{"compound": "InGa2P3", "space_group": "P3m1, trigonal", "system": "tin-on-gallium substitution (site 1 of 2), 1 of 8 replaced", "method": "vdW-DF-cx", "remark": "doubtful: it includes the strain energy of another functional's geometry", "energy of substitution [eV]": 1.42}